Calculated properties

At the HSE06 on r²SCAN geometries level, an O atom (bonded to 2 In and 1 Ga; 3.76 Å from the defect) at interstitial H (charge +1; as a hydroxyl; nearest metals Ga at 2.4 Å, Zn at 2.6 Å, Zn at 2.7 Å, In at 2.7 Å and Ga at 3.0 Å) in amorphous oxide with a metal composition of In:Ga:Zn = 2:1:3 (remark: such values missed their lab check; a learned potential made the glass; the sign means little, as η is near 1) shows a ¹⁷O quadrupole coupling constant (C_Q) of 3.66 MHz.
At the rev-vdW-DF2 level, the reaction AlH(iPr-amd)* → AlH* + iPr-amd* on Al-terminated Ni2Al3(10-11) (iPr-amd: N,N'-diisopropylacetamidinate) (remark: this method puts whole depositions too far uphill) shows a reaction energy at infinite separation of the adsorbed species of -0.08 eV.
According to rev-vdW-DF2, an ordered monolayer of the alcohol C18H38O (R-OH → RO* + H*, R = octadecyl, H* on a surface anion) on bare rutile GeO2(110) (4.2 molecules per nm², 3 per cell) (remark: not checked against measurements; sensitive to the slab's thickness; protons moved, so the layer isn't quite the equation's product) has a reaction energy per molecule relative to the uncoated surface and gas-phase molecules (negative = favorable) of -2.71 eV and an area-normalised energy of reaction between the uncoated substrate and the vapour (negative when exothermic) of -11.4 eV/nm².
At the r²SCAN+rVV10 with PBEsol's Born charges and ε∞ level, perovskite CaTiO₃ with 2 Gd substituting for Ca and 1 Ca vacancy per 8 formula units (lowest arrangement found, stress-free, space group Pm, pseudocubic axes a ≤ b ≤ c, single domain at 0 K and fixed strain) (remark: this method missed its lab check; the perovskite cell's tilts and polarity may come from its cation order; the cell is polar, so this may be a frozen ferroelectric's response; r2SCAN+rVV10 overestimates undoped CaTiO3's permittivity) shows a large-signal permittivity along a over ±1 MV/cm of 97.4, a change in a-axis polarization from 0 to 1 MV/cm of 8.54 μC/cm2 and a W_st (1 MV/cm, E ∥ a) of 4.13 J/cm³.
At the LAK ΔSCF on r²SCAN geometries level, a Zn atom (neighbours O at 1.92, 1.97 and 2.01 Å; H at 1.63 Å; nearest metal Zn at 2.93 Å; 1.63 Å from the defect) at an O vacancy holding one H (charge -1; as H on metal; the missing O was bonded to 4 Zn; nearest metals Zn at 1.9 Å, Zn at 2.0 Å, Zn at 2.1 Å, Zn at 2.2 Å and Zn at 3.4 Å) in amorphous Ga-Zn oxide (Ga:Zn = 1:5) (remark: not checked against measurements; a learned potential made the glass; it may ionize in a larger cell; metals trap two of the electrons, and in HSE06 such forms are almost never as stable as charge +1; without the cell's charged background, about 0.2 eV higher per unit of positive charge) shows a core-electron binding energy shift ΔCEBE of Zn 2p from the Zn mean in the defect-free film of -0.29 eV.
At the r²SCAN+rVV10 level, a gain peak (mostly the O-H stretch of OH bonded to Si) in the infrared difference spectrum (after less before, reacting groups only, field normal to the surface, 20 cm-1 line width) of the step O-HfCl3* + H2 → O-HfHCl2* + HCl (earlier: HfCl4 binds at O-H and loses Cl as HCl) on α-cristobalite SiO2(101) with 4.9 single silanols per nm² (1.6 nm² cell) (remark: not checked against measurements; the product may have lower forms) shows an integrated absorption intensity A gained per cell, as for one IR line of equal height of 49 km/mol.
According to r²SCAN molecular dynamics, the recoil ejection of Mo from the surface of molybdenum (110) (clean starting surface, added nitrogen coverage 1.2 nm⁻²) (kick along the outward normal to the Mo atom, which has 10 Mo-Mo and 1 Mo-N bonds to the surface and lies 1.10 Å below the highest atom, 0.84 nm² cell at 0 K, one trajectory after a recoil of 9.643 eV) has a kinetic energy of the molybdenum atom's motion normal to the surface at 109.72 fs into the trajectory of 1.81 eV, a kinetic energy of the molybdenum atom's motion normal to the surface at 137.79 fs into the trajectory of 1.09 eV, a kinetic energy of the molybdenum atom's motion normal to the surface at 177.09 fs into the trajectory of 0.53 eV and a kinetic energy of the molybdenum atom's motion normal to the surface at 233.23 fs into the trajectory of 0.35 eV.
At the DFT-PBEsol level, In migration along the Ti-terminated Cu(111)/TiN(111) coincidence interface (matched at 4:3 surface cells, rotated by 30°, TiN strained by -2.4% and -2.4%) (remark: the same calculation in r2SCAN missed its lab check; an idealized interface; may depend on the cell's width) shows a segregation energy from the energetically most favorable site in bulk copper (negative if exothermic) of -0.18 eV.